CoB (space group Pnma) | DFT-r2SCAN | density: 7.67 g/cm³ | energy above competing phases: -128 meV/atom | cohesive energy: 5.75 eV/atom | states at Fermi level: 0.11 per eV per atom; vs measured: density = 7.32 g/cm³ (theoretical density)
Ti4N (space group Cmmm) | DFT-r2SCAN | density: 4.68 g/cm³ | energy above competing phases: 32 meV/atom | cohesive energy: 5.55 eV/atom | states at Fermi level: 0.51 per eV per atom
LaPd5 (space group P6/mmm) | DFT-r2SCAN | density: 10.08 g/cm³ | energy above competing phases: -36 meV/atom | cohesive energy: 4.67 eV/atom | states at Fermi level: 0.99 per eV per atom
Sm2Co2Ga (space group Immm) | DFT-PBEsol | density: 8.89 g/cm³ | energy above competing phases: 10 meV/atom | states at Fermi level: 0.93 per eV per atom
Ti3InO (space group Pm-3m) | DFT-r2SCAN | density: 6.14 g/cm³ | energy above competing phases: 52 meV/atom | cohesive energy: 5.10 eV/atom | states at Fermi level: 0.64 per eV per atom
TmNiSn (space group Pnma) | DFT-r2SCAN | density: 9.84 g/cm³ | energy above competing phases: -45 meV/atom | states at Fermi level: 0.48 per eV per atom
Co25Al4 (space group I-43m) | DFT-r2SCAN | density: 8.10 g/cm³ | energy above competing phases: 79 meV/atom | cohesive energy: 4.64 eV/atom | states at Fermi level: 0.94 per eV per atom
KBPO4F (space group Cc) | DFT-r2SCAN | density: 2.64 g/cm³ | energy above competing phases: -38 meV/atom | cohesive energy: 5.50 eV/atom
ordered Sc3.5In1.5N (space group Cmmm) | DFT-r2SCAN | density: 5.11 g/cm³ | energy above competing phases: 34 meV/atom | cohesive energy: 4.86 eV/atom | states at Fermi level: 0.47 per eV per atom
CrSCl (space group Pmmn) | r2SCAN+rVV10 | density: 3.32 g/cm³ | energy above competing phases: 0 meV/atom | cohesive energy: 4.01 eV/atom
Hf3MoN4 (space group Pm-3m), no spin | DFT-r2SCAN | density: 12.68 g/cm³ | cohesive energy: 6.96 eV/atom | states at Fermi level: 0.544 per eV per atom
Co4Zn3 (space group I4/mmm) | DFT-r2SCAN | density: 8.62 g/cm³ | energy above competing phases: 58 meV/atom | cohesive energy: 3.32 eV/atom | states at Fermi level: 0.50 per eV per atom
zinc-blende BeTe | SCAN | density: 5.04 g/cm³; vs measured: density = 5.09 g/cm³ (zincblende, calculated (X-ray) density)
SrMg3Si4O12 (space group C2) | DFT-r2SCAN | density: 3.47 g/cm³ | energy above competing phases: 32 meV/atom | cohesive energy: 6.08 eV/atom
GaTeCl (space group Pnnm) | optB86b-vdW | density: 4.47 g/cm³ | energy above competing phases: -46 meV/atom; vs measured: GaTeCl (phase not stated): density = 4.17 g/cm³
NdNiSn (space group Pnma) | DFT-r2SCAN | density: 8.21 g/cm³ | energy above competing phases: -11 meV/atom | states at Fermi level: 0.78 per eV per atom